Calculated properties

With ωB97X-D3(BJ), we obtain for TS(CuI + Si₂Cl₆ → Cu(SiCl₃) + SiCl₃I, gas-phase silylation) (singlet path) a bond-forming Si···I distance of 2.95 Å and a Mayer bond order between the bond-forming Si and I atoms of 0.38.